Compound  Symmetry  Functional  Result
Mg2Hf2SnO8  No. 12  mBJ  theoretical minimum direct band gap 5.946 eV
Co2Sn3  P63/mmc  LDA  density of states N(E) averaged over approximately EF ± 0.2 eV 0.793 states/eV per atom
Ca2CdPBi  No. 36  HSE06  theoretical minimum direct band gap 0.763 eV; median optical transition energy 3.612 eV
NbIr2  No. 12  HSE06  volume per atom 15 Å³/atom